Task: estimate the DFT (r2SCAN) result for SrMgCuZn₂ (Imm2, orthorhombic).
Answer: unscreened Drude ħω_p 6.06 eV, lowest principal unscreened plasma frequency 5.74 eV, lowest plasmon energy 10.96 eV, localised surface plasmon Q factor (−ε1/ε2) for 633 nm light 2.3, solar absorptance αs (opaque) 23 % and daylight transmission at 10 nm thickness 43 %

Q: What does DFT (r2SCAN) give for TaGa₃ (Imm2, orthorhombic)?
A: The Ga–Ga nearest-neighbor distance is 2.76 Å and the nearest-neighbour bond length d(Ta–Ga) is 2.77 Å.

Q: What does hybrid DFT (HSE06) give for spodiosite-type Ca₂CrO₄Cl?
A: The theoretical smallest valence-to-conduction band separation at the same k-point is 2.35 eV.

Task: estimate the r2SCAN+rVV10 result for Cs₂VTeSe₂ (C2/m, monoclinic).
Answer: mean atomic volume 38.8 Å^3/atom